Calculated properties

Compound & Symmetry & System & Functional & Remark & Result & measured \\
\hline
VIr & Pm-3m & - & RPA@PBEsol & doubtful: it includes the strain energy of another functional's geometry & formation energy -0.26 eV/atom & - \\
Zn5STe4 & I-4m2 & - & PBEsol & - & lowest optical phonon at the zone centre (negative if imaginary) 43.08 cm⁻¹ & - \\
Ti$_{8}$Hg & I4/mmm & - & HSE06 & - & volume 17.5 Å³/atom & - \\
sanmartinite (ZnWO$_{4}$) & - & +2.4% uniaxial strain along [001] & r²SCAN+D3(BJ) & - & mean electronic relative permittivity 4.928; long-wavelength refractive index (mean over directions) 2.220 & unstrained ZnWO4 (P2/c): refractive index 2.19 (single crystal, at 633 nm) \\